| Compound | Symmetry | System | Method | Remark | Result |
|---|---|---|---|---|---|
| OH-terminated amorphous SiO2 (4.1 OH nm⁻²) | - | MoOF4 adsorbed on a full inhibitor layer of acetic acid (bound by AcOH + OH* → C2H3O2* + H2O; 3.4 per nm²), 1.45 nm² cell, gas at 10 Pa | transition-state theory on r2SCAN+rVV10 | not checked against measurements; one patch of a glass that a learned potential made; the slab has a lower form; with estimated vibrations | log10 θ_eq of the intact molecule at 400 °C, neglecting reactions -5.4 |
| (0001) face of beta-Si3N4 bearing 6.0 NH2 and 6.0 NH species per square nanometre | - | surface N atom (bonded to Si, and to Mo of the adsorbate; accepting an H bond from N; level with the adsorbate-free surface's top heavy atom) beside the adsorbed product of the step N-MoF5* + NH3 → N-MoF4(NH2)* + HF (earlier: MoF6 binds at N-H and loses F as HF), coverage 0.67 per nm² | r2SCAN ΔSCF on r2SCAN+rVV10 geometries | its lab check passed, but had no case like this; the product may have lower forms | ΔBE_initial(N 1s) vs. substrate peak 0.78 eV |
| face-centered cubic Au | - | substitutional Co atom | DFT (PBEsol) | this method missed its lab check | formation energy change ΔE_form for a -1.5% hydrostatic change in cell volume -88 meV; formation energy change ΔE_form for a +1.5% hydrostatic change in cell volume 81 meV; formation energy shift under -2% in-plane biaxial strain on (111) -98 meV; formation energy shift under +2% in-plane biaxial strain on (111) 51 meV; formation energy relative to the unstrained crystal at -1% strain under [100] uniaxial stress -5 meV; formation energy relative to the unstrained crystal at +1% strain under [100] uniaxial stress 3 meV |
| AlH(CH3)/IrAl(110) with mixed Al/Ir termination | - | - | RPBE//rev-vdW-DF2 | the same calculation in rev-vdW-DF2 missed its lab check; a bond is so stretched that an adsorbate may be little more than its pieces | formation energy with respect to solid Al and gas-phase CH4 -1.44 eV |
| solid In(Me)3 | - | molecular crystal, space group R3 | r2SCAN-D4//rev-vdW-DF2 | the same calculation in rev-vdW-DF2 missed its lab check on differences between like compounds; melting and decomposition are ignored; this method overstates metal-organics' vapor pressures, on average over tenfold; a very soft mode may overstate the entropy and pressure | decimal logarithm of the saturated vapour pressure in Pa at -75 °C -3.0; decimal logarithm of the saturated vapour pressure in Pa at -25 °C 0.6; decimal logarithm of the saturated vapour pressure in Pa at 25 °C 2.9; T_subl at p_sat = 1 Torr 280 K |
| gaseous IrO2H | - | name: hydridodioxoiridium | ωB97X-D3(BJ) | - | harm. freq. (mode 1/6, ascending) 247 cm^-1; harm. freq. (mode 2/6, ascending) 349 cm^-1; harm. freq. (mode 3/6, ascending) 767 cm^-1; harm. freq. (mode 4/6, ascending) 1058 cm^-1; harm. freq. (mode 5/6, ascending) 1110 cm^-1; harm. freq. (mode 6/6, ascending) 2330 cm^-1 |
| CCHCHCHO* + O* → CCHCCHO* + OH* on Mo(321) | - | - | optB88-vdW//rev-vdW-DF2 | the same calculation in rev-vdW-DF2 missed its lab check | transition-state energy relative to the separately adsorbed reactants 1.75 eV |
| substitutional P at a site 2.2 Å below the Ti(0001) surface | - | - | BEEF-vdW on rescaled rev-vdW-DF2 geometries | the same calculation in rev-vdW-DF2 missed its lab check on pure metals; magnetic, but relaxed without spin; run without spin, though it may be magnetic | substitutional impurity formation energy (μ_P set by gaseous PH3 minus 3/2 H2, μ_Ti by bulk solid Ti) -1.88 eV; segregation energy ΔE_seg referenced to a like site 4.5 Å beneath the surface (negative values favour this site) 0.18 eV |
| amorphous In-Ga-Zn oxide (In:Ga:Zn = 2:2:1) | - | O atom (bonded to 3 Ga at 1.85 to 2.04 Å), defect-free, quenched sample 6 | r2SCAN with semicore states | such values missed their lab check; a learned potential made the glass; the sign means little, as η is near 1 | NQCC C_Q for ¹⁷O 5.16 MHz |
| amorphous InGaZnO_x (In/Ga/Zn molar ratio 3/1/2) | - | O atom (bonded to 1 In, 1 Ga and 1 Zn; 2.92 Å from the defect) at an O vacancy holding one H (charge +1; as H on metal; the missing O was bonded to 1 In and 3 Zn; nearest metals Zn at 2.0 Å, In at 2.1 Å, Zn at 2.4 Å, Zn at 2.5 Å and Zn at 3.4 Å) | LAK on r2SCAN geometries | such values missed their lab check; a learned potential made the glass | NQCC C_Q for ¹⁷O 5.16 MHz |
| interstitial S inside the layer in free-standing monolayer MoSSe (Janus 2H) | - | - | r2SCAN+rVV10 | - | preferred charge state when the Fermi level lies at the middle of the band gap 0.00 e |
| F⁻ + SbHF⁺ ion-pair channel of gas-phase SbHF2 under electron impact | - | - | B2GP-PLYP-D3(BJ)//ωB97X-D3(BJ) | not checked against measurements | reaction threshold energy from thermochemistry at 0 K 9.90 eV |
| aqueous conversion of [NbO(C6H5O2)(OH)2(H2O)] (distorted octahedral, singlet, ligand bound by 1 phenolic O and 1 phenolic OH, protonated at coordinated phenolic O) to [NbO(C6H5O2)(OH)2(H2O)2] (octahedral, singlet, ligand bound by 1 phenolic O, protonated at phenolic O) | - | balanced by liquid water; ligand, in any protonation state: catecholate | LC-ωPBE-D3(BJ)/SMD//B3LYP-D4 with no outer waters | not checked against measurements | Gibbs energy change under standard-state conditions at 25 °C 12.2 kJ/mol |
| HfPdSi | Pnma | r2SCAN structure, axes b < a < c | r2SCAN with spin–orbit coupling + Boltzmann transport with a constant mean free path | not checked against measurements; its Fermi surface is small, so slight doping could change this greatly | orbital MR (B ⊥ I, Bλ = 100 T nm, three-axis average) 7.2 %; orbital MR (B ⊥ I, Bλ = 1000 T nm, three-axis average) 180 %; longitudinal orbital MR ratio [ρ(B) − ρ(0)]/ρ(0) at Bℓ = 100 T nm, three-axis mean 0.90 %; longitudinal orbital MR ratio [ρ(B) − ρ(0)]/ρ(0) at Bℓ = 1000 T nm, three-axis mean 8.7 % |
| the reaction TiCl2* + H* → TiCl* + HCl* on Al-terminated Al3Ti(110) | - | - | RPBE//rev-vdW-DF2 | - | transition-state energy relative to the separately adsorbed reactants 1.58 eV |
| Si(100)-(2×1), with one OH and one H on each dimer, and every OH on the same side of the row | - | surface Si atom (bonded to O and 2 Si, and to N of the adsorbate; 1.4 Å below the adsorbate-free surface's top heavy atom) beside reacted Sn(NMe2)4 (split into C6H19N3Sn (with H from the slab, on Si) and C2H6N (on Si)), coverage 0.85 per nm² | HSE06 ΔSCF on r2SCAN+rVV10 geometries | its lab check passed, but had no case like this; other products may be lower | Si 2p3/2 binding energy (referenced to the vacuum level of the adsorbate-free surface, calibrated to one measured line) 105.07 eV; Si 2p3/2 binding energy shift relative to the substrate peak 1.38 eV |
| As2Se3 | C2/m | Sn at the As position, on the 4i site with 6 Se neighbours at a mean 2.68 Å | HSE06 hybrid DFT | a further charge may be stable; this method missed its lab check | highest thermodynamically stable charge state 1 e; lowest stable net charge -1 e |
| 4H-SiC(0001), with one H on each top Si atom | - | reaction Si-H* + BuSH → Si-SBu* + H2 (BuSH = butanethiol), 0.98 nm² cell | rev-vdW-DF2//r2SCAN+rVV10 | not checked against measurements; on the hexagonally stacked one of this polytype's two terraces | reaction energy with the products still adsorbed, referenced to the separated reactants -0.54 eV; reaction energy including product desorption, relative to the separated reactants -0.49 eV; by-product desorption energy 0.05 eV |
| the reaction Ta(N(CH3)2)4(NH)* → Ta(N(CH3)2)4N* + H* on N-terminated ε-TaN(10-11) | - | - | RPBE//rev-vdW-DF2 | this method puts whole depositions too far uphill | energy change of the surface reaction, each species adsorbed on its own -0.92 eV |
| CoAl | Pm-3m | unsupported (110) film with a thickness of 0.2 nm, made, 1 atomic layer, 300 K, current along [1-10] | RPBE on rescaled PBEsol geometries | not checked against measurements | Sharvin conductance per unit width 4.48 G₀/nm; area-normalized ballistic conductance 1.71 ×10¹⁵ S/m²; ratio of ballistic conductance per cross-sectional area to that of the bulk 4.09; conductivity relative to bulk at the same constant relaxation time 6.78; G↑/(G↑ + G↓) in the ballistic limit (↑ = majority spin) 54 % |
| gas-phase adduct of PtCl2(CO)2 with N2H4 preceding protonolysis to Pt(NH2NH)Cl(CO)2 and HCl | - | singlet | PW6B95-D3(BJ)//ωB97X-D3(BJ) | not checked against measurements | H_rel (298 K, separated reactants as zero) -23.6 kJ/mol |
| amorphous InGaZnO_x (In/Ga/Zn molar ratio 1/1/4) | - | O atom (bonded to 3 Zn; to 4 Zn without the defect; 3.34 Å from the defect) at an O vacancy holding one H (charge -1; as H on metal; the missing O was bonded to 1 Ga and 2 Zn; nearest metals Zn at 1.6 Å, Zn at 1.7 Å, Zn at 2.1 Å, Zn at 2.2 Å and Zn at 3.3 Å) | LAK on r2SCAN geometries | such values missed their lab check; a learned potential made the glass; it may ionize in a larger cell; metals trap two of the electrons, and in HSE06 such forms are almost never as stable as charge +1; includes a lasting rearrangement of the glass | NQCC C_Q for ¹⁷O 3.97 MHz |
| wurtzite AlN with La on 33.3% of the cation sites | - | (0001) film at +3% biaxial strain, one quasi-random Al32La16N48 cell, single domain | r2SCAN meta-GGA | the same calculation in r2SCAN+rVV10 missed its lab check | piezoelectric modulus d33,f of a laterally clamped film along the surface normal 6.98 pm/V |
| cubic BP | - | Hf at the B position, charge +1, Hf relaxed off the site | r2SCAN meta-GGA | - | on-site force constant of Hf along the softest direction 9.2 eV/Å²; on-site force constant of Hf along the intermediate principal axis 31.3 eV/Å²; on-site force constant of Hf along the stiffest direction 31.3 eV/Å² |